Calculated properties

* Sn in Si(001) at +1.3% strain under Br at Δμ = −0.55 eV: r2SCAN γ 0.871 J/m2, distance in chemical potential to a phase boundary 0.52 eV, seg. energy -0.245 eV